{"formula": "sulvanite-type VCu₃Te₄", "case": "temperature: 300, bands: hse06, carriers: electrons, doping: 19", "xc": "strained cells' levels (r2SCAN, without spin-orbit coupling)", "electron deformation potential [eV]": 1.2}
{"formula": "SnGaNaP₂", "sg": "P6₃mc", "xc": "r2SCAN+rVV10", "E_f [eV per atom]": -0.4}
{"formula": "K2LaMoO5", "sg": "Pnma", "xc": "DFT-r2SCAN", "shear modulus [GPa]": 31, "modulus of elasticity [GPa]": 83}
{"formula": "GaLiGe₂Si₅As₂", "sg": "P2₁/m", "xc": "r2SCAN+rVV10", "κ_lat along the a axis at 300 K from the phonon Boltzmann equation in r2SCAN [W/m·K]": 4.31, "lattice thermal conductivity along the b axis at 300 K (BTE, r2SCAN) [W/m·K]": 5.17, "c-axis lattice thermal conductivity at 300 K from the Boltzmann transport equation with r2SCAN [W/m·K]": 0.82, "MFP below which phonons contribute 50% of κ_lat at 300 K (r²SCAN, BTE) [nm]": 16.4, "average lattice thermal conductivity κL at 300 K without isotope scattering (Boltzmann transport equation, r2SCAN) [W/m·K]": 3.53, "4-phonon to total scattering rate ratio for heat-carrying modes (phonon BTE, r2SCAN, 300 K) [%]": 27.0}